Computed values

rev-vdW-DF2 predicts that the reaction Co(Cp)* → Co* + (Cp)* on Co/Si-terminated CoSi2(110) has a Co-C bond length in the transition state (breaking bond) of 2.67 Å, an abs(ν<sub>imag</sub>) at the TS, rigid slab of 40 cm-1, a net adsorbate charge at the transition state from Bader analysis of -0.50 e and a zero-point energy correction to the forward activation energy of -0.04 eV.

transition-state theory on ωB97M-V//r2SCAN+rVV10 gives the reaction N-H* + Mo(NtBu)2(NMe2)2 → N-Mo(NtBu)(NHtBu)(NMe2)2* (Mo(NtBu)2(NMe2)2 = bis(tert-butylimido)bis(dimethylamido)molybdenum) on AlN(0001) surface terminated by NH<sub>2</sub> on three quarters of the top Al and by NH<sub>3</sub> on the remaining quarter (1.00 nm² supercell, gas pressure 10 Pa) (remark: r2SCAN+rVV10 missed its lab check on sticking probabilities; a lower path may exist; crowded by its periodic images; the polar slab has an unscreened field; the saddle may be that of another motion; with estimated vibrations) a log10(k/s⁻¹) from the adsorbed state at 250 °C of -11.4.

r2SCAN+rVV10 gives HfCl<sub>4</sub> on (1×1)-H/Co(0001), H at fcc sites (not dissociated, surface concentration 1.19E14 cm-2) a distortion energy of the surface on adsorption of 0.00 eV, a deformation energy of the adsorbate of 0.00 eV, an interaction energy (E<sub>int</sub>) of the distorted fragments, adsorbate and surface of -0.47 eV, a nonlocal dispersion contribution to the adsorption energy of -0.38 eV, a change in zero-point vibrational energy on adsorption of 0.01 eV and an ω<sub>max</sub> of the adsorbate (harmonic) of 399 cm-1.

r2SCAN-D4//PBE0-D3(BJ) gives the gas-phase reaction Ga(NiPr2)3 → GaH(NiPr2)2 + iPrN=CMe2 (remark: not checked against measurements) a single-step barrier height in enthalpy at 298 K of 135.5 kJ mol⁻¹.

HSE gives Pt on Ga's site in InGaZnO4 (space group P2/m) (Ga and Zn ordered in rows, charge 0, spin 1/2, about Cs symmetry, nucleus: O with 2 Ga at 1.88 to 2.15 Å and 2 Zn at 1.99 Å, 3.61 Å from the atom with the most spin) a ¹⁷O A-tensor eigenvalue of smallest magnitude of -7.26 MHz, a principal component of A(¹⁷O) with the second-largest magnitude of -7.29 MHz, a ¹⁷O principal hyperfine coupling constant (largest in magnitude) of -11.3 MHz and a core correction A<sub>1c</sub> to the ¹⁷O Fermi-contact hyperfine coupling of 0.86 MHz.

PBE0-D3(BJ)//ωB97X-D3(BJ) gives the gas-phase dissociative electron attachment e⁻ + Rh(OMe)2 → Rh(OMe) + OCH3⁻ (remark: not checked against measurements) a thermochemical onset at 0 K of 1.61 eV.

r2SCAN-D4//PBE0-D3(BJ) gives the gas-phase reaction Al(CH3CH(CH2)CH3)2(EtCp) → Al(CH3CH(CH2)CH3)(EtCp) + CH3CH(CH2)CH3 (remark: not checked against measurements) a heat of reaction, ΔH, at 298 K of 281.6 kJ mol⁻¹.

scalar-relativistic r2SCAN gives a single gas-phase pair of neutral Y and Xe atoms (most stable electronic state found) an energy of the highest occupied orbital at an internuclear distance of 0.8 Å of -2.94 eV, an energy of the highest occupied orbital at an internuclear distance of 0.9 Å of -2.91 eV, an energy of the highest occupied orbital at an internuclear distance of 1 Å of -2.94 eV, an energy of the highest occupied orbital at an internuclear distance of 1.1 Å of -3.10 eV, an energy of the highest occupied orbital at an internuclear distance of 1.2 Å of -2.97 eV and an energy of the highest occupied orbital at an internuclear distance of 1.3 Å of -3.28 eV.

scalar-relativistic r2SCAN gives a single gas-phase pair of neutral O and Sr atoms (lowest electronic state found, unrestricted calculation) a ⟨S**2⟩ at r = 1 Å of 0.00, a ⟨S**2⟩ at r = 1.1 Å of 0.00, a ⟨S**2⟩ at r = 1.2 Å of 0.00, a ⟨S**2⟩ at r = 1.3 Å of 0.00, a ⟨S**2⟩ at r = 1.4 Å of 0.00 and a ⟨S**2⟩ at r = 1.5 Å of 0.00.

rev-vdW-DF2 gives SiHF<sub>2</sub>(ads) → SiF<sub>2</sub>(ads) + H(ads) on NiSi(010) (Ni/Si termination, b < a < c) (remark: not checked against measurements) a reaction energy E<sub>rxn</sub>, non-interacting separate adsorbates of -0.39 eV.

HSE gives substitutional Nb on the W site in freestanding 2H-WS<sub>2</sub> monolayer (remark: such sites, shapes and spins missed their lab check) a total spin magnetisation (q = +1) of 0.0 μ_B, a separation between the Nb atom and its closest neighbour, S, for q = +1 of 2.41 Å, a Q<sub>B</sub>(Nb) at q = +1 of 1.71 e, a total spin magnetisation (q = 0) of 1 μ_B, a separation between the Nb atom and its closest neighbour, S, for q = 0 of 2.42 Å and a Q<sub>B</sub>(Nb) at q = 0 of 1.70 e.

B2GP-PLYP-D3(BJ)//ωB97X-D3(BJ) gives the gas-phase dissociative electron attachment e⁻ + Nb(OMe)3 → Nb(OMe)2 + OCH3⁻ (remark: not checked against measurements) a thermochemical onset at 0 K of 2.71 eV.

r2SCAN+rVV10 predicts that wurtzite GaN containing 16.7 at.% erbium relative to total cations (zero stress, one Ga<sub>40</sub>Er<sub>8</sub>N<sub>48</sub> SQS supercell, best unconstrained minimum-energy path found for switching 48 f.u.) (remark: 4f levels left out) has a transition-state volume per cation of 24.85 Å3, an axial ratio c/a at the transition state of 1.603 and a theoretical band gap (at the transition state) of 2.05 eV.

RPBE gives MoSi2 (space group I4/mmm) (C11b structure, in compression along [110], other stresses relaxed) a compressive true stress σ<sub>true</sub> at 12% compressive strain of 64.5 GPa and a compressive true stress σ<sub>true</sub> at 14% compressive strain of 75.1 GPa.

r²SCAN gives the N interstitial in Al2 Ti1 (space group Cmmm, No. 65) (in the setting with a < b) (remark: not checked against measurements) a formation energy relative to the most stable N site in the extreme Al-rich limit, where a native defect has zero formation energy of 0.00 eV, a formation energy relative to the most stable N site in the extreme Ti-rich limit, where a native defect has zero formation energy of 0.00 eV and a formation energy relative to the most stable N site, at the midpoint of the chemical potential range of 0.00 eV.

r2SCAN+rVV10 predicts that the reaction Al(CH3)3(g) → Al(CH3)2* + CH3* (dissociative adsorption; Al(CH3)2 goes to the N rest atom and CH3 to the Ga adatom) at an adatom and the nearest rest atom (bare Ga and bare N) on clean GaN(000-1) with a 2×2 Ga-adatom reconstruction (surface supercell of 1.05 nm²) has a change in activation energy on including ZPE, with the adsorbed state as the initial state of 0.00 eV, a ZPE(TS) − ZPE(separated reactants) of 0.00 eV, a ΔE<sub>ZPE</sub> of adsorption, prior to reaction of 0.00 eV and a ZPE correction to the reaction energy, separated reactants → product of 0.03 eV.